O vacancy with added F near the interface of SiO2 on Si0.75Ge0.25(001) strained to Si, z = 0.3 Å into Si0.75Ge0.25, with z = 0 at interface 1 by DFT-HSE06 (remark: one site in one model; not checked against measurements) => binding energy (positive if bound) relative to interstitial F 8.4 Å into the Si0.75Ge0.25 (Fermi level at the VBM of Si0.75Ge0.25) 1.86 eV, binding energy (positive if bound) relative to interstitial F 8.4 Å into the Si0.75Ge0.25 (Fermi level at mid-gap of Si0.75Ge0.25) 1.86 eV, binding energy (positive if bound) relative to interstitial F 8.4 Å into the Si0.75Ge0.25 (Fermi level at the CBM of Si0.75Ge0.25) 1.64 eV